First-principles data

BEEF-vdW gives a neutral vacant Zn site in Ti$_{3}$ZnO (space group Cmcm) (30 atoms/cell) an electronic density of states near the Fermi level (within about 0.4 eV) of 0.814 states/eV per atom.

TM predicts that an Y atom occupying a Sc lattice site in LaScZn$_{4}$ (space group F$\bar{4}$3m) (1 out of 4) has an electronic density of states near the Fermi level (within about 0.4 eV) of 0.662 states/eV per atom.

PBEsol predicts that Pd2CuSn (space group P4/mmm) has an electronic density of states near the Fermi level (within about 0.4 eV) of 0.399 states/eV per atom.

r²SCAN gives a neutral vacant Y site (8-fold site) in Mg$_{3}$Y$_{2}$ (space group P4/mmm) (40 atoms/cell) an electronic density of states near the Fermi level (within about 0.4 eV) of 0.795 states/eV per atom.

PBEsol gives SrPd$_{2}$In (space group Pmmn) an electronic density of states near the Fermi level (within about 0.4 eV) of 0.390 states/eV per atom.

MS-B86bl gives AgCu$_{15}$Al$_{4}$ (space group P4/mmm) an electronic density of states near the Fermi level (within about 0.4 eV) of 0.308 states/eV per atom.

r²SCAN predicts that an O atom occupying a N lattice site (next to 4 Nb and 2 Zr) in ZrNbCN (space group Pmm2) (1 out of 8) has an electronic density of states near the Fermi level (within about 0.4 eV) of 0.277 states/eV per atom.

LDA predicts that a neutral vacant Zr site (11-fold site) in Zr$_{6}$SnBi$_{2}$ (space group P31m) (27 atoms/cell) has an electronic density of states near the Fermi level (within about 0.4 eV) of 0.650 states/eV per atom.

r²SCAN gives a neutral vacant Si site in YNi$_{3}$Si$_{2}$ (space group P6$_{3}$/mmc) (36 atoms/cell) an electronic density of states near the Fermi level (within about 0.4 eV) of 0.583 states/eV per atom.

PBEsol predicts that a Co atom occupying an Ir lattice site in IrAl$_{3}$ (space group P6$_{3}$/mmc) (12.5% Co doping) has an electronic density of states near the Fermi level (within about 0.4 eV) of 0.226 states/eV per atom.

HSEsol gives As substituting for S (site 2 of 5) in NbW2S5Te (space group Cm) (10% As) an electronic density of states near the Fermi level (within about 0.4 eV) of 0.333 states/eV per atom.

HISS predicts that neutral interstitial Zr in LaY$_{14}$Zr (space group P4/mmm) (32 atoms/cell) has an electronic density of states near the Fermi level (within about 0.4 eV) of 1.177 states/eV per atom.